Formula; System; Method; Total spin moment per cell [μ_B]; Largest single-site spin moment (m_max) [μ_B]
BN; substitutional Si impurity at the B site in a sheet, 1 of 16 replaced; DFT (r2SCAN); 1; 0.251